DFT results

| compound | space group | case | theory | defect formation energy [eV] |
|---|---|---|---|---|
| VO$_{2}$(M1) | - | neutral vacancy on the vanadium sublattice (v$_{V}$), V-rich conditions | r2SCAN+U | 6.03 |
| Ta3N5 | Cmcm | neutral N vacancy, site 8f at 0 0.31 0.07, N-rich | r2SCAN | 2.91 |
| Ni$_{4}$La$_{3}$Ge$_{4}$ | Immm | neutral vacancy on the nickel sublattice (V$_{Ni}$), Wyckoff 4j, x = 0.5, y = 0, z = 0.1, nickel-rich growth | r2SCAN | 0.80 |
| 2H AlCu$_{3}$ martensite | - | neutral vacancy on the aluminum sublattice (V$_{Al}$), Al-rich conditions | r2SCAN | 2.08 |
| gamma′-AlNi$_{3}$ | - | neutral vacancy on the nickel sublattice (V$_{Ni}$), Ni-rich conditions | r2SCAN | 1.87 |
| VSe | P6$_{3}$/mmc | neutral vacancy on the selenium sublattice (v$_{Se}$), Se-rich conditions | r2SCAN | 4.37 |
| gamma-Zn$_{3}$P$_{2}$O$_{8}$ | - | neutral vacancy on the phosphorus sublattice (V$_{P}$), P-rich conditions | r2SCAN | 12.57 |
| MnYSi | P4/nmm | neutral vacancy on the manganese sublattice (V$_{Mn}$), Mn-rich conditions | r2SCAN | 1.75 |
| Cu3PS4 | Pmn21 | neutral P vacancy, P-rich | r2SCAN | 3.57 |
| In2SbAs | P-4m2 | neutral Sb vacancy, Sb-rich | r2SCAN+rVV10 | 2.22 |
| BaSb$_{2}$F$_{12}$ | P-1 | neutral vacancy on the fluorine sublattice (V$_{F}$), F-rich chemical potentials, position 2i, (x, y, z) = (0.24, 0.4, 0.55) | r2SCAN+rVV10 | 3.90 |
| GaCdAsS | R3m | neutral vacancy on the cadmium sublattice (V$_{Cd}$), Cd-rich conditions | r2SCAN | 3.13 |
| AlNaK$_{2}$P$_{2}$ | Ibam | neutral vacancy on the potassium sublattice (V$_{K}$), K-rich conditions | r2SCAN+rVV10 | 1.93 |
| 1T-HfTe$_{2}$ | P-3m1 | neutral vacancy on the hafnium sublattice (V$_{Hf}$), Hf-rich conditions | r2SCAN+rVV10 | 4.88 |
| ScGe | Cmcm | neutral Ge vacancy, Ge-rich | r2SCAN | 2.39 |
| Sr$_{2}$P$_{2}$S$_{6}$ | P2$_{1}$/c | neutral vacancy on the phosphorus sublattice (V$_{P}$), P-rich conditions | r2SCAN | 3.37 |